DFT results

compound, symmetry, case, functional, remark, result
1:2 ordered perovskite barium calcium tantalate, -, -, CHGNet 0.3.0 (machine-learned potential), -, cell volume per atom 15.2 Å³/atom
orthorhombic InGaPAs, P222₁, -, r²SCAN, -, polycrystalline transverse sound velocity 2.828 km/s; Debye temperature from elastic constants 323.7 K
rhombohedral H₄SnNCl₃, R3, at p = 4.5 GPa, HSE06+D3, -, lowest zone-center optical phonon frequency (negative if imaginary) 45.64 cm⁻¹
rhombohedral Li₃PS₃, R3m, -, r²SCAN, -, conduction-band effective mass 0.71 m_e
orthorhombic TiMo₅, Cmmm, -, SevenNet-l3i5 (machine-learned potential), without LO-TO splitting, highest-frequency Γ mode without LO–TO splitting 217 cm⁻¹
hexagonal KCdP, P-6m2, -, rSCAN, -, cell volume per atom 28.1 Å³/atom
gamma-TaNO, -, +1.2% biaxial strain parallel to (100), r²SCAN, -, E_strain 4.449 meV atom⁻¹; direction-averaged in-plane stress σ_ip (positive for tension) 4.409 GPa
orthorhombic TaRhPt, Imm2, -, r²SCAN, -, E_f -0.65 eV/atom
tetragonal Mn₃FeAl₄, P4/mmm, +3% biaxial strain parallel to (110), GGA-PBEsol, without LO-TO splitting, highest-frequency Γ mode without LO–TO splitting 368 cm⁻¹
monoclinic Zr₄Sc₂C₃, C2/m, -, GGA-PBEsol, -, calculated band gap E_g 0.00 eV
LiCuSc2Se4, I-42m, +5.4% shear strain between [100] and [001], HSE, -, calculated smallest direct gap 2.628 eV
rhombohedral CdSnSSe, R-3m, -, r²SCAN, without LO-TO splitting, highest-frequency Γ mode without LO–TO splitting 237 cm⁻¹